DFT results

V_Ga + 3H complex near the amorphous Al₂O₃/amorphous InGa₃Zn₂O₈ interface, a-InGa₃Zn₂O₈ side of interface 1, d = 2.2 Å by DFT-r2SCAN (remark: one site in one model; the defect moves or rebonds away from this site; not checked against measurements) → Eb relative to 3 free H atoms (positive if bound), EF at midgap of a-InGa₃Zn₂O₈ 12.98 eV, binding energy against dissociation into 3 free H atoms (positive = bound), at EF = EC of amorphous InGa₃Zn₂O₈ 10.42 eV